Computed values

monoclinic hafnia, Al_Hf-Cuᵢ, charge -1, spin 1/2, about C1 symmetry, nucleus: Hf with 7 O at 2.04 to 2.27 Å, 4.53 Å from the atom with the most spin | PBEsol on HSE06 geometries (remark: this charge is never the stable one) | net spin within the atom's Voronoi cell: 0.019 electrons